{"formula": "CsCd2Zn2As3", "sg": "No. 99", "xc": "r2SCAN+rVV10", "field gradient Vzz (Zn) [×10²¹ V/m²]": -4.70, "field gradient's asymmetry (Zn)": 0.32, "quadrupole coupling size (Zn) [MHz]": 13.9, "highest NQR line (Zn) [MHz]": 4.08}
{"formula": "La4Pt2O", "sg": "No. 139", "xc": "r2SCAN", "calculated band gap [eV]": 0.0}
{"formula": "Zr3Pt2In3", "sg": "No. 189", "xc": "r2SCAN", "states at the Fermi level per eV per atom of its element (Zr 4d)": 0.81, "states at the Fermi level per eV per atom of its element (Pt 5d)": 0.28, "states at the Fermi level per eV per atom of its element (In 5s)": 0.040, "states at the Fermi level per eV per atom of its element (In 5p)": 0.17}
{"formula": "Cr2Se3S", "sg": "No. 156", "xc": "r2SCAN+rVV10", "formation energy [eV/atom]": -0.6}